Calculated properties

Calculations on rhombohedral zirconium oxide Zr3O in #155 with r2SCAN yield an electron transport relaxation time τ_tr at 300 K (Drude model, r2SCAN, incl. any SOC correction) of 17.3 fs, a phonon-limited resistivity at 77 K from the Ziman formula (r2SCAN, including any spin-orbit correction) of 14.97 μΩ·cm, a plasma frequency (r2SCAN, with any SOC correction) of 1.67 eV, a phonon-limited TCR at 300 K (r2SCAN, including any SOC correction) of 0.371 % per K, a ratio of the resistivity along the least conductive direction to that along the most conductive of 2.29 and an intrinsic (phonon-limited) resistivity along the easy transport direction at 300 K of 63.51 μΩ·cm.